Computed values

Formula	Symmetry	Method	Modulus of rigidity (G) [GPa]	Tensile modulus [GPa]
monoclinic CoFeO2(OH)2	#14	r²SCAN	115	288
pyrite-type SiP2	Pa-3	r²SCAN	89	214